[GW (G0W0 from r²SCAN)] Rb2WO4 [Fd-3m]: computed VBM–CBM gap = 7.25 eV
[DD-r²SCANH with spin-orbit coupling] Ag5PSe4Cl2 [Amm2]: offset of the lowest direct gap above the band gap computed with DD-r²SCANH = 0.19 eV
[HSE] NaHTeO₃ [P1̄] (remark: without LO-TO splitting): ω_max(Γ) = 2977 cm-1
[derived from G0W0 from r²SCAN] AlSbO3 [R-3]: computed G0W0 band gap = 4.98 eV
[r²SCAN] HoBiCd₂O₆ [R3]: formation energy per atom = -1.84 eV per atom
[GGA-PBEsol] KNaMg₂H₆ [Pmma]: formation energy per atom = -0.26 eV per atom
[r²SCAN] OsP₃ [P2₁/c]: formation energy per atom = -0.48 eV per atom
[r²SCAN] Nd4TaNb3O16 [P2] (remark: 4f levels left out): computed VBM–CBM gap = 4.24 eV
[r²SCAN+rVV10] SmTeF [P4/nmm] (remark: 4f levels left out): computed Eg (direct) = 0.80 eV
[isotropic Eliashberg theory in PBEsol] LiZn2Al [Pmmn]: isotropic Eliashberg Tc = 0.0 K
[r²SCAN's bands fitted to HSE06's (with spin-orbit coupling)] K₃Cu₃As₂ [R3̄m], temperature: 600, bands: hse06, doping: 20: band gap (+) or band overlap (−) of the band structure used, in HSE06 with SOC = 2.03 eV
[PBEsol, quasi-harmonic to first order] Ni₃Si₇P₁₀ [Cm]: PBEsol coefficient of linear thermal expansion (CLTE) at 300 K, averaged over the three axes = 3.5 ppm/°C, average linear thermal expansion coefficient from 300 to 1000 K calculated with PBEsol = 4.8 ppm/°C, mode-averaged Grüneisen parameter at 300 K calculated with the PBEsol functional = 0.59, thermal pressure coefficient αK_T at 300 K (PBEsol) = 1.17 MPa/K
[HSE06+D3] mercurous iodide (HgI) [R3̄m]: formation energy per atom = -0.19 eV per atom [lab value: Hg2I2 (I4/mmm): formation enthalpy = -28.91 kcal/mol (298 K)]
[r²SCAN] Mg₆SbPN₂ [Fm3̄m]: calculated density = 3.53 g/cm^3, energy of cohesion = 3.38 eV per atom
[r²SCAN+rVV10] cesium metatitanate (Cs₂TiO₃) [Cmce]: calculated density = 4.55 g/cm^3, energy above the convex hull of competing phases = -27 meV/atom, energy of cohesion = 5.18 eV per atom
[r²SCAN+rVV10] Ca₂GaSeBr₅ [P3m1]: calculated density = 3.82 g/cm^3, energy above the convex hull of competing phases = 34 meV/atom, energy of cohesion = 3.72 eV per atom
[r²SCAN] KTaO₂Cl₂ [P4/mmm]: formation energy per atom = -2.48 eV per atom
[HSE] zinc-blende ZnS: magnetic moment per atom = 0.00 μ_B/atom
[r²SCAN] Na2Sr2Ti4VSi2O16(PO4) [C2]: εs = 48.5
[r²SCAN+rVV10] Cs₂PdI₄ [P4/mmm]: magnetic moment per atom = 0.00 μ_B/atom
[r²SCAN] MoMnRh₂ [P4/mmm]: formation energy per atom = -0.30 eV per atom
[r²SCAN] YZrH₆ [Pm3̄]: calculated density = 4.92 g/cm^3, energy above the convex hull of competing phases = 102 meV/atom, energy of cohesion = 3.47 eV per atom, electronic density of states at the Fermi level N(EF) = 0.20 per eV per atom
[r²SCAN] yttrium dialuminide (YAl₂) [Fd3̄m]: calculated density = 3.92 g/cm^3, energy above the convex hull of competing phases = -93 meV/atom, energy of cohesion = 4.35 eV per atom, electronic density of states at the Fermi level N(EF) = 0.60 per eV per atom [lab value: density = 3.933 g/cm³ (X-ray density)]
[HSE] CdZr(BO3)2 [R-3]: computed VBM–CBM gap = 5.88 eV